DFT results

Formula	Symmetry	System	Method	Remark	²⁷Al isotropic hyperfine coupling constant [MHz]	Axial part b of the aluminum-27 hyperfine interaction (A∥ = A_iso + 2b) [MHz]
wurtzite AlN	P63mc	Y on Al's site next to interstitial N, charge 0, spin 1/2, about Cs symmetry, nucleus: Al with 5 N at 1.88 to 1.91 Å, 1.9 Å from the atom with the most spin	HSE06	the isotropic part lacks core polarization	-11.8	0.99
α-Al2O3	R-3c	Ca on Al's site next to F on O's site, charge +2, spin 1, about C1 symmetry, nucleus: Al with 6 O at 1.80 to 2.04 Å, 6.44 Å from the atom with the most spin	DD-PBE0 on HSE06 geometries	the isotropic part lacks core polarization	-8.36	-0.31